DFT results

[vdW-DF-cx] palladium(II) hexafluoropalladate(IV) (P321) (remark: doubtful: it relaxed to a cell whose proportions differ from the given one's by over 8%): density of electronic states g(E) within roughly 0.4 eV on either side of the Fermi level = 0.509 states/eV per atom